Simulation summary

Y on La's site in hexagonal La2O3 in P-3m1 (charge -1, spin 1/2, about Cs symmetry, nucleus: La with 7 O at 2.30 to 2.76 Å, 6.74 Å from the atom with the most spin) was studied in r2SCAN on HSE06 geometries (remark: hardly checked against measurements for such a metal; the defect's images may have set the spin's place; the orbital term is left out, and may be large; the isotropic part lacks core polarization), where its ¹³⁹La isotropic hyperfine coupling constant equals 15.7 MHz and its anisotropic ¹³⁹La hyperfine coupling constant b (A∥ = a + 2b) equals 0.19 MHz.